1. LiCuInAlTe4 (I-4), +2% uniaxial strain along [110]: PET-MAD-S 1.6 (machine-learned potential) ΔE vs. the undeformed cell 1.622 meV per atom, uniaxial normal stress (compression negative) 0.876 GPa
2. B19 TiAu martensite, ε_biax = -3% in the (100) plane: EAM (force field) ΔE vs. the undeformed cell 21.08 meV per atom, average in-plane normal stress (+ tensile, − compressive) -6.890 GPa
3. Sb2Se2Te (R-3m, no. 166), [11-20], [0001] shear strain component = +3%: rVV10 ΔE vs. the undeformed cell 2.323 meV per atom, σ_shear 0.814 GPa
4. cinnabar (HgS) (P3221), +1.5% uniaxial strain along [0001], other dimensions held: r2SCAN+D3(BJ) ΔE vs. the undeformed cell 0.737 meV per atom, uniaxial normal stress (compression negative) 0.729 GPa
5. D0a TiCu3, ε_[100] = -1.5%, uniaxial: PET-OMAD-S (machine-learned potential) ΔE vs. the undeformed cell 2.000 meV per atom, uniaxial normal stress (compression negative) -3.406 GPa
6. Zn4SSe3 (I-42m), +1% uniaxial strain along [001]: LDA ΔE vs. the undeformed cell 0.357 meV per atom, uniaxial normal stress (compression negative) 0.539 GPa
7. ZrSe5 (Cmcm, no. 63), -2.4% axial strain along [001] at fixed cross-section: r2SCAN+D3(BJ) ΔE vs. the undeformed cell 3.915 meV per atom, uniaxial normal stress (compression negative) -2.057 GPa
8. Cd2Hg3S3Se2 (Imm2), +2.4% biaxial strain in the (001) plane: r2SCAN+D3(BJ) ΔE vs. the undeformed cell 3.513 meV per atom, average in-plane normal stress (+ tensile, − compressive) 0.866 GPa